Computed values

| Formula | System | Method | Remark | Result |
|---|---|---|---|---|
| a-HfO2 dosed with 2.5 HCl per nm², starting from the bare surface | recoil ejection of Hf from the surface, Hf kicked along the outward surface normal, bonded by 5 Hf-O and 2 Hf-Cl bonds, 1.56 Å beneath the topmost atom, 1.19 nm² supercell, T = 0 K | RPBE on r2SCAN geometries | not checked against measurements; a learned potential made the glass | frozen-atom removal energy (to take neutral Hf far away with every atom frozen) 21.19 eV |
| Si0.5Ge0.5(100)-(2×1), with one H on each dimer atom, then modified (added HCl: 3.3 per nm²) | recoil ejection of SiHCl from the surface, kick along the outward normal to the group SiHCl as a whole, which has 2 Si-Ge bonds to the surface and whose Si lies 3.49 Å below the highest atom, 1.22 nm² cell at 0 K | HSE06 on r2SCAN geometries | not checked against measurements | frozen-atom removal energy (to take neutral SiHCl far away with every atom frozen) 3.93 eV |
| H-terminated Si(111) (one H per surface Si) after addition of 5.2 HF per nm² | recoil ejection of F from the surface, F recoil perpendicular to and away from the surface, outermost site, 1 F–Si surface bond, cell area 1.15 nm², 0 K | HSE06 on r2SCAN geometries | the same calculation in r2SCAN missed its lab check on differences between elements' cohesive energies | frozen-atom removal energy (to take neutral F far away with every atom frozen) 6.63 eV |
| initially bare Ge(100), with buckled dimers (p(2×2)), then modified (added HF: 4.7 per nm²) | recoil ejection of H from the surface, kick along the outward normal to the H atom, which has 1 H-Ge bond to the surface and lies 0.16 Å below the highest atom, 1.28 nm² cell at 0 K | PBEsol on r2SCAN geometries | the same calculation in r2SCAN missed its lab check on differences between elements' cohesive energies | frozen-atom removal energy (to take neutral H far away with every atom frozen) 3.22 eV |
| rearranged form of amorphous SiO2 with free OH, then modified (added HF: 5.5 per nm²) | recoil ejection of H from the surface, kick along the outward normal to the H atom and not to its ligands, which has 1 H-F bond to the surface or its ligands and lies 2.42 Å below the highest atom, 1.45 nm² cell at 0 K | r2SCAN+rVV10 on r2SCAN geometries | not checked against measurements; a learned potential made the glass | frozen-atom removal energy (to take neutral H far away with every atom frozen) 6.06 eV |
| reconstructed OH-terminated amorphous Al2O3 after substitution of OH by Cl at an areal density of 5.4 nm⁻² | recoil ejection of AlCl2 from the surface, whole AlCl2 group kicked along the outward surface normal, 2 Al–O bonds to the surface, group's Al atom 1.77 Å below the topmost atom, 1.11 nm² cell, 0 K | PBEsol on r2SCAN geometries | not checked against measurements; a learned potential made the glass | frozen-atom removal energy (to take neutral AlCl2 far away with every atom frozen) 7.67 eV |
| β-Si3N4(0001) with 6.0 NH2 and 6.0 NH per nm², after adding 1.3 HF per nm² | recoil ejection of HF from the surface, 1.50 nm² cell at 0 K, HF (no covalent bonds to the surface, F 0.94 Å under the highest atom) kicked as a whole along the outward normal | PBEsol on r2SCAN geometries | not checked against measurements | frozen-atom removal energy (to take neutral HF far away with every atom frozen) 1.54 eV |
| clean Al(111) surface after addition of 10.9 Cl/nm² | recoil ejection of Cl from the surface, Cl recoil perpendicular to and away from the surface, outermost site, 1 Cl–Al surface bond, cell area 0.83 nm², 0 K | PBEsol on r2SCAN geometries | the same calculation in r2SCAN missed its lab check on differences between elements' cohesive energies | frozen-atom removal energy (to take neutral Cl far away with every atom frozen) 5.09 eV |
| clean W(110) surface after addition of 7.1 F/nm² | recoil ejection of W from the surface, kick along the outward normal to W, 10 W-W and 2 W-F bonds to the surface, 1.55 Å below the highest atom, 0.85 nm² cell at 0 K | RPBE on r2SCAN geometries | the same calculation in r2SCAN missed its lab check on differences between elements' cohesive energies; the free atom's calculated spin isn't the real one's | frozen-atom removal energy (to take neutral W far away with every atom frozen) 8.82 eV |
| clean Cu(111) surface after addition of 4.6 N/nm² | recoil ejection of N from the surface, T = 0 K, cell area A = 0.66 nm², outward recoil ⊥ surface, N bound to 4 substrate Cu atoms, height −0.03 Å relative to the topmost atom | r2SCAN meta-GGA | this method missed its lab check on differences between elements' cohesive energies | frozen-atom removal energy (to take neutral N far away with every atom frozen) 4.82 eV |
| Mo(110), with half a layer of O in threefold hollows (2×1), then modified (added F: 7.2 per nm²) | recoil ejection of MoO from the surface, kick along the outward normal to the group MoO as a whole with ligands that it shared with its neighbours, which has 10 Mo-Mo, 1 Mo-F, 1 Mo-O and 2 O-Mo bonds to the surface and whose Mo lies 1.42 Å below the highest atom, 1.12 nm² cell at 0 K | RPBE on r2SCAN geometries | the same calculation in r2SCAN missed its lab check on differences between elements' cohesive energies | frozen-atom removal energy (to take neutral MoO far away with every atom frozen) 9.22 eV |
| fluorinated monoclinic ZrO2(001), with 7.5 bridging F per nm² | recoil ejection of O from the surface, kick along the outward normal to the O atom, which has 3 O-Zr bonds to the surface and lies 1.75 Å below the highest atom, 1.07 nm² cell at 0 K | r2SCAN+rVV10 on r2SCAN geometries | not checked against measurements | frozen-atom removal energy (to take neutral O far away with every atom frozen) 9.74 eV |